At the r²SCAN level, Ga3RhRu2Zr3 (P-62m) shows an abs. cross section per particle volume (small sphere in water, 400–700 nm) of 10 μm²/μm³ and an abs. cross section per particle volume (small sphere in water, 700–1350 nm) of 6.0 μm²/μm³.
According to r2SCAN+U+rVV10, AgBrCl3Fe (P1) has a volume of 27 A^3/atom.